First-principles data

Task: estimate the r2SCAN+rVV10 result for C3H9Br3P2 (P21/c).
Answer: bulk over shear modulus 2.12, longitudinal sound speed 2.75 km/s, transverse sound speed 1.48 km/s, mean sound speed 1.65 km/s, Debye temperature 206 K and minimum lattice thermal conductivity 0.56 W/(m K)

Task: estimate the r2SCAN result for tetragonal lanthanum iridium gallium arsenide (La2Ir4GaAs3) (P-4m2) (remark: metallic, and in good metals electrons carry most of the heat).
Answer: bulk over shear modulus 2.74, longitudinal sound speed 4.50 km/s, transverse sound speed 2.23 km/s, mean sound speed 2.50 km/s, Debye temperature 281 K and minimum lattice thermal conductivity 0.71 W/(m K)

Task: estimate the r2SCAN result for Ba2CrN3 (P-1).
Answer: bulk over shear modulus 2.29, longitudinal sound speed 4.76 km/s, transverse sound speed 2.50 km/s, mean sound speed 2.80 km/s, Debye temperature 318 K and minimum lattice thermal conductivity 0.79 W/(m K)

Q: What does r2SCAN give for hexagonal Sc-Mg-Al compound ScMgAl (P63/mmc) (remark: metallic, and in good metals electrons carry most of the heat)?
A: The bulk over shear modulus is 1.28, the longitudinal sound speed is 7.25 km/s, the transverse sound speed is 4.48 km/s, the mean sound speed is 4.94 km/s, the Debye temperature is 538 K and the minimum lattice thermal conductivity is 1.2 W/(m K).

Q: What does r2SCAN give for cubic ruthenium silicide (RuSi64) (P-43m)?
A: The bulk over shear modulus is 1.47, the longitudinal sound speed is 8.73 km/s, the transverse sound speed is 5.21 km/s, the mean sound speed is 5.77 km/s, the Debye temperature is 634 K and the minimum lattice thermal conductivity is 1.5 W/(m K).

Task: estimate the r2SCAN result for tetragonal Y2RhIrB2N2 (P-4m2) (remark: metallic, and in good metals electrons carry most of the heat).
Answer: bulk over shear modulus 2.08, longitudinal sound speed 6.40 km/s, transverse sound speed 3.47 km/s, mean sound speed 3.87 km/s, Debye temperature 492 K and minimum lattice thermal conductivity 1.4 W/(m K)

Task: estimate the r2SCAN result for Sc8PTe4Se3 (R-3m) (remark: metallic, and in good metals electrons carry most of the heat).
Answer: bulk over shear modulus 1.75, longitudinal sound speed 5.09 km/s, transverse sound speed 2.90 km/s, mean sound speed 3.22 km/s, Debye temperature 339 K and minimum lattice thermal conductivity 0.76 W/(m K)

Task: estimate the r2SCAN result for Sc2Fe9Al8 (R-3m) (remark: metallic, and in good metals electrons carry most of the heat).
Answer: bulk over shear modulus 1.35, longitudinal sound speed 6.96 km/s, transverse sound speed 4.25 km/s, mean sound speed 4.69 km/s, Debye temperature 579 K and minimum lattice thermal conductivity 1.5 W/(m K)